First-principles data

At the harmonic transition-state theory on optB88-vdW//rev-vdW-DF2 level, Al(CH3)F2(ads) → Al(CH3)F(ads) + F(ads) on Al-terminated D023-ZrAl3(110) (remark: the same calculation in rev-vdW-DF2 missed its lab check on barriers) shows a log₁₀ of the forward rate constant kf (s⁻¹) at 200 °C of 8.5, a log₁₀ of the forward rate constant kf (s⁻¹) at 300 °C of 9.4, a log₁₀ of the forward rate constant kf (s⁻¹) at 400 °C of 10.0, a common logarithm of the rate constant of the back reaction in s⁻¹ per site, at 300 °C and unit coverages of 11.1 and a log10 of the reactive sticking coefficient at 300 °C of 0.0.
According to RPBE//rev-vdW-DF2, MoO2I2* dissociation to MoOI2* + O* on NH/Mo(110) with 10.7 NH species/nm² (cell cross-section 1.12 nm^2) (remark: the saddle has no imaginary mode on a rigid slab; the layer rearranges into a higher form than its reference, and a lower one may exist) has an apparent activation barrier, referenced to the gas-phase reactant of -0.31 eV and a ΔEa,app (covered − clean), with gas-phase reference states of 3.32 eV.
According to PW6B95-D3(BJ)//ωB97X-D3(BJ), the gas-phase protolysis ZrF4 + HN(CH3)2 → Zr(N(CH3)2)F3 + HF (remark: the same calculation in ωB97M-V missed its lab check on activation energies; the saddle lies below the separated products) has an enthalpy barrier at 298 K with respect to the free reactants on the singlet potential energy surface of 75.1 kJ/mol.
According to B2GP-PLYP-D3(BJ)//ωB97X-D3(BJ), the gas-phase dissociative ionization e⁻ + MgCpCl → MgCl⁺ + Cp + 2 e⁻ (remark: not checked against measurements) has a thermochemical threshold Eth(0 K) of 11.35 eV.
At the LAK on r2SCAN geometries level, MgZnO2:Mo (space group Pmc2₁) with Mo substituting 6.25% of Zn, [Mo_Zn] = 1.3×10²¹ cm⁻³ (ordered alloy, periodic array of neutral dopants, at the undoped r2SCAN lattice, site symmetry 1, no spin-orbit coupling) (remark: not checked against measurements; another form is close in energy, and other methods may prefer it; its carriers are neither clearly free nor bound) shows a computed band center of the lowest spin-majority impurity band in the band gap, measured from the valence band maximum of 1.89 eV, a computed lower edge of the lowest majority-spin in-gap impurity band relative to the VBM of 1.80 eV, a computed top of the lowest majority-spin impurity band in the gap above the valence band edge of 1.99 eV, a filling fraction of the lowest in-gap impurity band in the majority spin channel of 100 %, a Mo contribution to the lowest impurity band within the band gap, majority-spin channel of 79 % and a projection onto Mo's neighbours of the lowest-lying spin-majority in-gap impurity band of 16 %.
According to PBEsol, the band of the antisymmetric Si-C stretch of CH3 bonded to Si (mixed with the Al-O stretch of OH bonded to two Al; rock of CH3 bonded to Si; 2 modes per cell) at the reacting site before the step O-SiMe3* + ZnEt2 → O-ZnEt* + SiMe3Et (earlier: SiMe3(NMe2) binds at O-H and loses NMe2 as HNMe2) on (0001)-oriented α-Al2O3 with a hydroxylated surface (15.3 bridging OH sites/nm²) (supercell cross-section 1.4 nm²) (remark: not checked against measurements) has an infrared intensity per cell for polarization perpendicular to the surface of 26 km/mol.
According to HSE06 on r2SCAN geometries, the recoil ejection of InF from the surface of fluorinated bixbyite In2O3(111), with 10.1 F per nm² (kick away from the surface along its normal, on InF as a whole incl. bridging ligands, 2 In-O, 3 In-F and 1 F-In anchoring bonds, In 1.32 Å below the topmost atom, 1.78 nm² cell, 0 K) (remark: not checked against measurements) has a neutral InF removal energy at frozen geometry of 9.65 eV.
According to r2SCAN, O vacancy near the amorphous La2O3/amorphous SiO2 interface (layer: amorphous SiO2, distance from interface 1: 4.4 Å, bonded atoms: 2 Si) (remark: one site in one model; shallow levels aren't counted; includes a wider rearrangement of the stack) has a lowest-formation-energy charge state with the Fermi level at the valence band edge of amorphous La2O3 of 2 e and a defect charge state with the Fermi level at the conduction band edge of amorphous La2O3 of 0.00 e.